Computed values

According to PBE, CuAu-ordered Ga₀.₅Al₀.₅N (space group P4̄m2, No. 115) has an E − E(Pmn21) of 9.46 meV atom⁻¹.